Simulation summary

TiRhCuSi2 (space group I-4m2) by PET-OMat-S (machine-learned potential) → lowest optical phonon at the zone centre (negative if imaginary) 116.3 cm⁻¹
TlK4CuO2S (space group P4/mmm) by PBEsol → lowest optical phonon at the zone centre (negative if imaginary) -44.45 cm⁻¹